DFT results

| Compound | Space group | System | Theory | Remark | Result |
|---|---|---|---|---|---|
| amorphous In-Ga oxide (In:Ga = 2:1) | - | In atom (bonded to 5 O; 3.33 Å from the defect) at interstitial H (charge +1; as a hydroxyl; nearest metals In at 2.5 Å, In at 2.6 Å, Ga at 2.6 Å, In at 3.0 Å and In at 3.3 Å) | HSE06 on r²SCAN geometries | such values missed their lab check, which had only other elements; a learned potential made the glass | quadrupole coupling C_Q of ¹¹⁵In -223 MHz |
| antipolar orthorhombic (Pbca) ZrO2 doped with 6.25 cat.% La, charge-compensated by oxygen vacancies on 1.56% of the O sites | - | epitaxially strained to the (001) plane of the polar phase at 0% biaxial strain, in its own lowest-energy orientation, single Zr30La2O63 SQS | PBEsol | not checked against measurements | energy relative to the polar Pca21 film -3.1 meV per formula unit |
| a single Ir adatom on Al(110) | - | - | PBEsol | the same calculation in r2SCAN+rVV10 missed its lab check on barriers; the adatom is metastable, as it's lower once it enters or rearranges the surface | hopping diffusion barrier in the second easiest direction 2.114 eV; barrier for exchange with a surface atom 0.424 eV |
| surface reaction PH(ads) → H(ads) + P(ads) on Pt(111) | - | - | RPBE//rev-vdW-DF2 | the saddle is mainly another motion than the bond's breaking | activation barrier from the adsorbed reactant 0.53 eV |
| non-polar orthorhombic (Pbcn) HfO2 with Ca on 3.12% of the cation sites and W on 3.12% of the cation sites | - | stress-free, one quasi-random Hf30CaWO64 cell | HSE06 on r²SCAN+rVV10 geometries | not checked against measurements | calculated band gap (counting any defect levels) 4.47 eV |
| a-GeSe2 | - | reaction Se-Se + HCl → Se-Cl + H-Se of one molecule with one Se-Se bond, average of 3 typical bonds | r²SCAN+rVV10 | this method missed its lab check on reaction energies; a learned potential made the glass; many such bonds gave no path; at some sites the attacked bond doesn't fully break | reaction energy (from the free gas and the empty glass, negative if favourable) 0.56 eV |
| CoSi | P213 | interstitial H, most stable site, H next to 3 Co and 3 Si, H taken from H2 gas | PBEsol on rescaled r²SCAN geometries | not checked against measurements | solution energy (without zero-point energy) 0.60 eV; solution energy (with zero-point energy from r2SCAN) 0.68 eV |
| diamond cubic silicon | Fd-3m, #227 | pair made of Sn on a lattice site and an interstitial N atom (Sn_Si–N_i), total magnetic moment 0 μB for q = +1 and 1 μB for q = 0 | HSE06 + one-dimensional multiphonon theory | from an extrapolated curve; other routes probably dominate; such values missed their lab check badly, and real capture can be far faster | direct multiphonon capture cross-section at 300 K (electron capture at charge +1) 1.6e-18 cm²; direct multiphonon capture cross-section at 150 K (electron capture at charge +1) 2.6e-20 cm²; direct multiphonon capture cross-section at 450 K (electron capture at charge +1) 2.1e-17 cm²; direct multiphonon capture coefficient at 300 K (electron capture at charge +1) 3.3e-11 cm³/s; activation energy of the capture cross-section near 300 K (electron capture at charge +1) 0.17 eV |